DFT results

1. Zr₃GeO₈ (001)/cubic TaN (100) interface: r2SCAN+rVV10 (remark: an idealized interface; this method failed its lab check) inverse interface capacitance with frozen ions 0.3 m²/F, added equivalent oxide thickness with frozen ions 0.1 Å
2. P4/nmm LaOBr(001) on P63/mmc Ru(10-10): r2SCAN+rVV10 (remark: an idealized interface; this method failed its lab check) inverse interface capacitance with frozen ions -1.6 m²/F, added equivalent oxide thickness with frozen ions -0.5 Å
3. BaF₂ (111)/Ir (110) interface: r2SCAN+rVV10 (remark: an idealized interface; this method failed its lab check) inverse interface capacitance with frozen ions -1.2 m²/F, added equivalent oxide thickness with frozen ions -0.4 Å
4. BeO (101̄0)/RuAl (100) interface: r2SCAN+rVV10 (remark: an idealized interface; this method failed its lab check) inverse interface capacitance with frozen ions -0.4 m²/F, added equivalent oxide thickness with frozen ions -0.1 Å
5. cubic HfO₂ (110) (distorted by relaxation)/IrO₂ (100) interface: r2SCAN+rVV10 (remark: an idealized interface; this method failed its lab check) inverse interface capacitance with frozen ions 2.4 m²/F, added equivalent oxide thickness with frozen ions 0.8 Å
6. Zr₃GeO₈ (101)/Al (111) interface, which rearranged: r2SCAN+rVV10 (remark: an idealized interface; this method failed its lab check) inverse interface capacitance with frozen ions -1.2 m²/F, added equivalent oxide thickness with frozen ions -0.4 Å
7. MgO (100)/FeCo (110) interface: r2SCAN+rVV10 (remark: an idealized interface; this method failed its lab check) inverse interface capacitance with frozen ions -1.1 m²/F, added equivalent oxide thickness with frozen ions -0.4 Å
8. BaF₂ (111)/bcc W (111) interface: r2SCAN+rVV10 (remark: an idealized interface; this method failed its lab check) inverse interface capacitance with frozen ions -1.8 m²/F, added equivalent oxide thickness with frozen ions -0.6 Å
9. Ca(OH)₂ (0001)/Cu (100) interface: r2SCAN+rVV10 (remark: an idealized interface; this method failed its lab check) inverse interface capacitance with frozen ions -0.4 m²/F, added equivalent oxide thickness with frozen ions -0.1 Å
10. SrF₂ (111)/ML MoS₂ interface: r2SCAN+rVV10 (remark: an idealized interface; this method failed its lab check) inverse interface capacitance with frozen ions 9.1 m²/F, added equivalent oxide thickness with frozen ions 3.1 Å
11. monoclinic ZrO₂ (110)/Ag (100) interface: r2SCAN+rVV10 (remark: an idealized interface; this method failed its lab check) inverse interface capacitance with frozen ions 1.2 m²/F, added equivalent oxide thickness with frozen ions 0.4 Å
12. LaYO₃ (100)/Ag (110) interface: r2SCAN+rVV10 (remark: an idealized interface; this method failed its lab check) inverse interface capacitance with frozen ions 1.4 m²/F, added equivalent oxide thickness with frozen ions 0.5 Å